First-principles data

formula & system & theory & remark & result \\
\hline
methylated amorphous SiO2 (a model of SiOCH), with 2.8 Si-CH3 and 1.4 OH per nm², carrying the product of C-H* + RuO4 → C-(RuO4·H)* & reaction RuO2(OH)(μ-O)* + H2 → (RuO2(OH)(μ-O)·H2)* (with its H-H bond parted), 1.45 nm² cell & rev-vdW-DF2//r2SCAN+rVV10 & not checked against measurements; a higher saddle may lie on the way; a spin crossing wasn't calculated; one patch of a glass that a learned potential made; the path was followed in a higher electronic state; the slab may have a lower form & activation barrier (from the adsorbed state) 1.31 eV; transition-state energy (relative to the separated reactants) 1.25 eV \\
second transition state in the aqueous cleavage of the Si-N bond of Si(NH2)3-NH2 (a cluster model of silicon nitride) by water (helped by F⁻) & 3 further explicit waters, etchant at 1 mol/L, associative path; at this point: Si-N breaks & ωB97M-V/SMD//B3LYP-D4 & - & Si-N Wiberg bond order (bond to the leaving group) 0.13; intrinsic atomic orbital charge on the central Si 1.78 e; intrinsic atomic orbital charge on the leaving N -0.86 e \\
atomic Br adlayer on Mo(111) & 1.2 nm² cell & rev-vdW-DF2 & lies above a mixture of thinner and denser layers in rev-vdW-DF2 & work function (2.5 per nm²) 4.37 eV; mean Bader charge per adsorbate (2.5 per nm²) -0.54 e \\
amorphous In-Ga-Zn oxide (In:Ga:Zn = 2:1:2) & Ga atom (with a share of the trapped electrons; neighbours O at 1.86, 1.90, 1.91 and 1.99 Å; nearest metal In at 2.65 Å; 2.7 Å from the defect) at interstitial H (charge -1; as a hydroxyl; nearest metals Zn at 2.3 Å, In at 2.5 Å, Zn at 2.5 Å, In at 2.6 Å and Ga at 2.7 Å) & DFT (r2SCAN) & a learned potential made the glass; it may ionize in a larger cell; metals trap two of the electrons, and in HSE06 such forms are almost never as stable as charge +1; includes a lasting rearrangement of the glass & gain of s electrons in the atom's sphere (relative to the same atom without the defect) 0.06 \\